Computed values

Pna21 ZnCl2(010) on P-4m2 InGaSb2(001) [zincblende (100)] by r2SCAN+rVV10 -> W<sub>sep</sub> 0.801 J m⁻², shortest interatomic distance across the interface 2.50 Å, interface dipole Δ 1.38 eV
film of Pt(111) (Fm-3m) on RuAl(111) (Pm-3m) by r2SCAN+rVV10 -> W<sub>sep</sub> 4.77 J m⁻², shortest interatomic distance across the interface 2.36 Å, junction contact potential 1.22 eV
Ba<sub>2</sub>MgAsP (space group Cmc2<sub>1</sub>) by r2SCAN -> volumetric mass density 4.25 g/cm^3, signed distance to the hull of all other phases (positive above) 8 meV/atom, atomization energy per atom 3.64 eV per atom
BaY<sub>2</sub>F<sub>8</sub> (space group C2/m) by r2SCAN -> B<sub>0</sub> 89 GPa
MgTi<sub>4</sub>N<sub>5</sub> (space group Immm) by r2SCAN -> calculated energy band gap 0.00 eV
Nb<sub>3</sub>Te(111) (Pm-3n) on top of Cu<sub>2</sub>CdSiS<sub>4</sub>(010) (Pmn2<sub>1</sub>) by r2SCAN+rVV10 with HSE06 band edges (remark: this method failed a lab check: a barrier's change between two metals on one substrate) -> n-type Schottky barrier 1.14 eV, p-type Schottky barrier 1.22 eV
Be(0001) (P6<sub>3</sub>/mmc) on top of SrZrO<sub>3</sub>(010) (Pnma) by r2SCAN+rVV10 with HSE06 band edges (remark: this method failed a lab check: a barrier's change between two metals on one substrate) -> n-type Schottky barrier 1.81 eV, p-type Schottky barrier 3.49 eV
P-3m1 MgBe2N2(0001) on Pbcm CaNb2O4(010) by r2SCAN+rVV10 with HSE06 band edges -> barrier height for holes going from MgBe<sub>2</sub>N<sub>2</sub> to CaNb<sub>2</sub>O<sub>4</sub> -4.54 eV, barrier height for electrons going from CaNb<sub>2</sub>O<sub>4</sub> to MgBe<sub>2</sub>N<sub>2</sub> -1.21 eV
P-3m1 Ge2Sb2Te5(0001) on Cmcm NaAlF4(010) by r2SCAN+rVV10 with HSE06 band edges -> barrier height for holes going from Ge<sub>2</sub>Sb<sub>2</sub>Te<sub>5</sub> to NaAlF<sub>4</sub> 5.30 eV, barrier height for electrons going from NaAlF<sub>4</sub> to Ge<sub>2</sub>Sb<sub>2</sub>Te<sub>5</sub> -3.66 eV
Pm-3m CsPbBr3(110) on Fd-3m ZnCr2O4(110), fit 2 by r2SCAN+rVV10 with HSE06 band edges -> barrier height for holes going from CsPbBr<sub>3</sub> to ZnCr<sub>2</sub>O<sub>4</sub> 1.52 eV, barrier height for electrons going from ZnCr<sub>2</sub>O<sub>4</sub> to CsPbBr<sub>3</sub> -1.71 eV
Fm-3m DyH2(110) on Fm-3m YH2(110), fit 3 by r2SCAN+rVV10 -> W<sub>sep</sub> 2.80 J m⁻², shortest interatomic distance across the interface 2.24 Å, junction contact potential 0.0470 eV
CaAgTl (space group P-6m2) by r2SCAN -> shear modulus G 23 GPa, E 59 GPa
tetragonal Cu₂ZnGeS₄(001)/cubic Cu₃TaS₄(100) junction by r2SCAN+rVV10 with HSE06 band edges -> barrier height for holes going from Cu<sub>2</sub>ZnGeS<sub>4</sub> to Cu<sub>3</sub>TaS<sub>4</sub> 0.773 eV, barrier height for electrons going from Cu<sub>3</sub>TaS<sub>4</sub> to Cu<sub>2</sub>ZnGeS<sub>4</sub> -0.413 eV
P4/nmm LiOH(001) on Fm-3m SrO(100) by r2SCAN+rVV10 -> W<sub>sep</sub> 0.799 J m⁻², shortest interatomic distance across the interface 1.63 Å, interface dipole Δ -0.648 eV
AgInS<sub>2</sub>(101) (I-42d)/TiO<sub>2</sub>(110) (P4<sub>2</sub>/mnm) heterojunction by r2SCAN+rVV10 with HSE06 band edges -> barrier height for holes going from AgInS<sub>2</sub> to TiO<sub>2</sub> 2.31 eV, barrier height for electrons going from TiO<sub>2</sub> to AgInS<sub>2</sub> 0.391 eV
film of Li(111) (Im-3m) on Ta<sub>2</sub>Ni(110) (I4/mcm) by r2SCAN+rVV10 -> W<sub>sep</sub> 2.54 J m⁻², shortest interatomic distance across the interface 2.75 Å, junction contact potential -1.05 eV